pyrite-type palladium pernitride [Pa-3, cubic], neutral Pd vacancy (VPd), 48-atom supercell, Pd-rich conditions / LDA (remark: doubtful: it includes the strain energy of another functional's geometry) / E_form 0.26 eV